Simulation summary

Task: estimate the MS2 result for NbRh in Pm-3m (on the lattice of MnRh).
Answer: density of states N(E) averaged over approximately EF ± 0.2 eV 1.465 states/eV per atom and average vF 4.610 10⁵ m/s

Q: What does LDA give for Hf3 Si2 in P4/mbm (-2% biaxial strain in the (110) plane)?
A: The density of states N(E) averaged over approximately EF ± 0.2 eV is 0.706 states/eV per atom.

Q: What does r²SCAN give for Ga5 Lu1 Zn1 in P4/mmm?
A: The density of states N(E) averaged over approximately EF ± 0.2 eV is 0.286 states/eV per atom.

Task: estimate the GGA-PBEsol result for Lu2CS in P63/mmc (on the lattice of Sc2CS).
Answer: density of states N(E) averaged over approximately EF ± 0.2 eV 0.122 states/eV per atom

Task: estimate the GGA-PBEsol result for Al1 Au2 in Cmc21.
Answer: density of states N(E) averaged over approximately EF ± 0.2 eV 0.270 states/eV per atom, direction-averaged Drude plasma frequency 6.721 eV and ⟨ρλ⟩ (orientational average) 11.53 10⁻¹⁶ Ω m²

Q: What does r²SCAN give for Co1 Fe2 Ni3 in P2/m?
A: The density of states N(E) averaged over approximately EF ± 0.2 eV is 0.555 states/eV per atom, the spin polarization around the Fermi energy is -51.80 % and the maximum site-projected spin moment is 3.020 μB.

Q: What does HSE give for Nb1 W1 in P42/mmc?
A: The density of states N(E) averaged over approximately EF ± 0.2 eV is 0.784 states/eV per atom.

Q: What does BEEF-vdW give for Cu2 Hf1 Pt1 in P4/mmm?
A: The density of states N(E) averaged over approximately EF ± 0.2 eV is 0.958 states/eV per atom and the average vF is 3.068 10⁵ m/s.

Task: estimate the GGA-PBEsol result for L11 PtCu in R-3m (+3% biaxial strain in the (11-20) plane).
Answer: density of states N(E) averaged over approximately EF ± 0.2 eV 0.444 states/eV per atom, average vF 7.343 10⁵ m/s, strain-induced change in total energy 28.55 meV atom⁻¹ and mean in-plane normal stress in the tension-positive convention 10.90 GPa

Q: What does GGA-PBEsol give for Re1 S1 Se3 Ti1 in P3m1?
A: The density of states N(E) averaged over approximately EF ± 0.2 eV is 0.682 states/eV per atom, the spin polarization around the Fermi energy is 49.99 % and the maximum site-projected spin moment is 0.658 μB.

Task: estimate the LDA result for Ca2 Ni1 Rh1 Zn1 in Imm2.
Answer: density of states N(E) averaged over approximately EF ± 0.2 eV 0.457 states/eV per atom

Task: estimate the r2SCAN+SOC result for V3 W5 in P4/mmm (on the lattice of Ta3W5).
Answer: density of states N(E) averaged over approximately EF ± 0.2 eV 0.630 states/eV per atom

Q: What does r²SCAN give for Ag1 Cu1 Sn1 Zr1 in F-43m?
A: The density of states N(E) averaged over approximately EF ± 0.2 eV is 0.453 states/eV per atom and the average vF is 4.759 10⁵ m/s.

Task: estimate the vdW-DF3-opt2 result for Ir3 La1 Ti2 in P4/mmm (remark: doubtful).
Answer: density of states N(E) averaged over approximately EF ± 0.2 eV 0.442 states/eV per atom

Task: estimate the HSE result for Cu2 Pt1 Ti1 in Cmcm.
Answer: density of states N(E) averaged over approximately EF ± 0.2 eV 0.541 states/eV per atom

Task: estimate the HSE12s result for ordered Ti2Si0.5Sn0.5 in C2/m.
Answer: density of states N(E) averaged over approximately EF ± 0.2 eV 0.667 states/eV per atom

Task: estimate the HISS result for La1 N1 Rh2 Si2 in I4/mmm.
Answer: density of states N(E) averaged over approximately EF ± 0.2 eV 0.234 states/eV per atom, modulus of rigidity (Hill average) 90.26 GPa, Young's modulus (Voigt–Reuss–Hill average) 234.1 GPa, single-crystal elastic constant C11 273.1 GPa, single-crystal elastic constant C12 148.2 GPa and single-crystal elastic constant C13 128.8 GPa

Q: What does HSE give for Ba2 O4 Ta1 in I4/mmm (at 6 GPa)?
A: The density of states N(E) averaged over approximately EF ± 0.2 eV is 0.235 states/eV per atom.

Task: estimate the LDA (VWN) result for B20 PtAl (+2.25% shear strain between [110] and [001]).
Answer: density of states N(E) averaged over approximately EF ± 0.2 eV 0.209 states/eV per atom

Task: estimate the BEEF-vdW result for Sb1 Ta2 Ti1 in P42/mmc.
Answer: density of states N(E) averaged over approximately EF ± 0.2 eV 1.144 states/eV per atom

Task: estimate the GGA-PBEsol result for Cr1 Mo1 V2 in Fm-3m.
Answer: density of states N(E) averaged over approximately EF ± 0.2 eV 0.802 states/eV per atom and average vF 5.339 10⁵ m/s

Task: estimate the MS-B86bl result for C5 Si3 Ta2 in P3m1 (-2.25% uniaxial strain along [0001], other dimensions held).
Answer: density of states N(E) averaged over approximately EF ± 0.2 eV 0.277 states/eV per atom, strain-induced change in total energy 7.708 meV atom⁻¹ and uniaxial stress σ (positive in tension) -9.280 GPa

Q: What does HSE give for Y3AgAl3Si2 in P-62m (remark: doubtful)?
A: The density of states N(E) averaged over approximately EF ± 0.2 eV is 0.408 states/eV per atom.

Q: What does r²SCAN give for Cu5ZnAl2 in Cmmm (on the lattice of Ni5ZnAl2)?
A: The density of states N(E) averaged over approximately EF ± 0.2 eV is 0.222 states/eV per atom.